Simulation summary

cubic Sr2Ca6Ir intermetallic [Fm-3m] by r2SCAN -> plasma frequency ωp 2.5 eV, Fermi velocity vF (rms) 0.34 ×10⁶ m/s, electron–phonon coupling-weighted log-average phonon energy ħω_log 9.9 meV, α²F(ω)/ω-weighted RMS phonon energy 14 meV, λ⟨ω²⟩ 28 meV², median phonon energy weighted by α²F(ω)/ω 8.9 meV
hexagonal TbNiAl intermetallic [P-62m] by r2SCAN -> plasma frequency ωp 3.7 eV, Fermi velocity vF (rms) 0.35 ×10⁶ m/s, Fermi-level density of states g(EF) summed over spin 0.73 per eV per atom, electron-phonon interaction constant λel-ph 0.50, transport e-ph coupling strength (λtr) 0.52, phonon energy at which the cumulative transport electron-phonon coupling reaches half its total 13 meV
V2CP MAX phase [P63/mmc] by r2SCAN -> ħω_p,a 3.8 eV, plasma frequency ωp along c 4.8 eV
tetragonal SrAuIn3 intermetallic [I4mm] by PBEsol+SOC -> ħω_p,a 5.6 eV, plasma frequency ωp along c 5.1 eV
rhombohedral V3C2 (vanadium carbide) [R-3c] by r2SCAN -> plasma frequency ωp 3.7 eV, Fermi velocity vF (rms) 0.27 ×10⁶ m/s, electron–phonon coupling-weighted log-average phonon energy ħω_log 30 meV, α²F(ω)/ω-weighted RMS phonon energy 40 meV, λ⟨ω²⟩ 1200 meV², median phonon energy weighted by α²F(ω)/ω 27 meV
cubic Mg3Ni2Al intermetallic [Fd-3m] by r2SCAN -> plasma frequency ωp 4.5 eV, Fermi velocity vF (rms) 0.56 ×10⁶ m/s, Fermi-level density of states g(EF) summed over spin 0.38 per eV per atom, electron-phonon interaction constant λel-ph 0.17, transport e-ph coupling strength (λtr) 0.18, phonon energy at which the cumulative transport electron-phonon coupling reaches half its total 21 meV
tetragonal Ba2Sb (barium antimonide) [I4/mmm] by r2SCAN -> ħω_p,a 2.4 eV, plasma frequency ωp along c 0.53 eV
Li8Pb3 [R-3m] by r2SCAN -> ħω_p,a 4.5 eV, plasma frequency ωp along c 2.7 eV